Computed values

Compound, System, Method, Remark, Reactant adsorption energy before reaction (negative means binding) [eV]
(2×1)-reconstructed Si(100) carrying one H on every dimer atom, "etch step (*Ge)(*Si)(*SiH)SiH + HCl(g) → (*Ge)(*SiH)SiHCl + *SiH (HCl breaking the Si-Si back bond; Ge in place of one of the site's Si neighbours), 1.18 nm² cell", RPBE//r²SCAN+rVV10, not checked against measurements, 0.15